According to r2SCAN+rVV10, Bi3InTe4 (Pm) has a transport spin polarization (negative if minority spins dominate) of 0.00 %, a √⟨v_F²⟩ of 3.10 10⁵ m/s, an ωp,min over all directions of 0.69 eV, a product of bulk resistivity and electron mean free path of 164.8 10⁻¹⁶ Ω m², a resistivity–mean free path product along the most favorable axis of 132.8 10⁻¹⁶ Ω m² and a product of bulk resistivity and mean free path along the least favourable axis of 300.8 10⁻¹⁶ Ω m².